Calculated properties

According to r²SCAN, NiPd2H (P-3m1) has a net magnetization of 0.00 μB/atom.

According to r²SCAN, MnPtO3 (Imm2) has a largest local moment of 4.26 μ_B, a spontaneous magnetization of 0.00 T and a Fermi-level spin polarization magnitude of 0.0 %.

According to r²SCAN, Ra2MnCl6 (R-3) has a net magnetization of 0.00 μB/atom.

At the r2SCAN+rVV10 level, Ba2CdP2 (Cmc21, no. 36) shows a net magnetization of 0.00 μB/atom.